Calculated properties

Mo2O8Zr [P-3m1, trigonal] by r²SCAN+D3(BJ) → ΔHf -2.57 eV/atom